DFT results

BLYP predicts that the (100) surface of Ti3Al (Pmmn) (9.2 Å film) (remark: doubtful: it includes the strain energy of another functional's geometry) has a γ_surf of 1.51 J/m^2.

AM05 predicts that the point defect Mg_Al in B2 AlIr (1 in every 16 substituted) (remark: doubtful: it includes the strain energy of another functional's geometry) has a substitution energy of 0.43 eV.

SevenNet-0 (machine-learned potential) gives a (100) slab of orthorhombic BaCoSi2 (#59) (5.8 Å thick layer) a γ_surf of 0.71 J/m^2.

HISS gives the neutral point defect H_i in tetragonal Pt2Ru (#139) (27 atoms per supercell) a density of electronic states g(E) within roughly 0.4 eV on either side of the Fermi level of 0.787 states/eV per atom.

DFT (r2SCAN) predicts that the point defect Hg_Na (7-fold site) in cryolite-type F6Na3V (doped with 16.7% mercury) has a total magnetization of the cell of 3 μB and a largest atomic spin magnetic moment of 1.307 μB.

DFT (LDA) gives the (110) surface of NiAu2 (I4/mmm) (10.0 Å film) (remark: doubtful: it includes the strain energy of another functional's geometry) a γ_surf of 1.75 J/m^2.

PET-OMat-S (machine-learned potential) gives a (11-20) slab of rhombohedral Cd4NaP3 (#166) (4.3 Å thick layer) a γ_surf of 0.40 J/m^2.

optB88-vdW gives the neutral point defect V_Cd (site 5 of 5) in rhombohedral Cd5S4Se3Zn2 (#160) (42 atoms per supercell) a largest atomic spin magnetic moment of 0.003 μB.